Q: What does r2SCAN give for a V_O–2Cl complex near the a-SiO$_{2}$/a-InGaZnO$_{4}$ interface in model 2 (1.2 Å into the amorphous InGaZnO4 from interface 1) (remark: one site in one model; a metastable level in HSE06; includes a wider rearrangement of the stack; the same calculation in HSE06 missed its lab check)?
A: The (+2/+1) charge transition level above the a-InGaZnO$_{4}$ VBM is 1.06 eV.